formula & symmetry & theory & result \\
\hline
LiHgTiNbO$_{6}$ & #7 & HSE06 & calculated direct band gap 3.49 eV; calculated band gap with SOC 3.45 eV; ρ$_{calc}$ 6.53 g/cm^3; E$_{hull}$ (compound itself excluded from the hull) 87 meV atom⁻¹ \\
In2Sb2B3N3Te6 & P3 & HSE06 & calculated direct band gap 1.15 eV \\
Na$_{3}$BiSe$_{3}$ & #217 & r²SCAN+rVV10 & calculated direct band gap 1.57 eV \\
Cu6Ge2HI6Br & P3m1 & HSE06+D3 & calculated direct band gap 0.99 eV; calculated band gap with SOC 0.72 eV; ρ$_{calc}$ 5.78 g/cm^3; E$_{hull}$ (compound itself excluded from the hull) 57 meV atom⁻¹ \\